First-principles data

According to r²SCAN, Au<sub>5</sub>ZrP (P4/mmm, No. 123) has a density of 14.05 g/cm³, a mean distance to the nearest neighbour of 2.752 Å, a lattice constant a of 4.185 Å, a lattice constant c of 7.471 Å and a mean distance from the Au site to its first shell of neighbours of 2.839 Å.
According to r²SCAN, ordered ZnSe<sub>0.75</sub>Te<sub>0.25</sub> (P3m1, No. 156) has a density of 5.374 g/cm³, a mean distance to the nearest neighbour of 2.475 Å, a lattice constant a of 4.082 Å, a lattice constant c of 13.41 Å and a mean distance from the Zn site to its 4 nearest neighbours of 2.506 Å.